{"formula": "I1 S1 Y1", "sg": "Pmmn, orthorhombic", "xc": "optB86b-vdW", "enthalpy of formation [eV per atom]": -1.89}
{"formula": "Ag4 Al4 Y3", "sg": "Immm, orthorhombic", "xc": "DFT (r2SCAN)", "enthalpy of formation [eV per atom]": -0.39}
{"formula": "Br6 Na3 Sm1", "sg": "R3, rhombohedral", "xc": "r²SCAN+rVV10", "enthalpy of formation [eV per atom]": -1.92}
{"formula": "EuPd3O4", "sg": "Pm-3n", "xc": "DFT (r2SCAN)", "enthalpy of formation [eV per atom]": -1.40}